Calculated properties

When monoclinic CuLuSSe [C2/m] is calculated with r²SCAN, the average distance from the Lu site to its 9 nearest neighbors is 2.906 Å.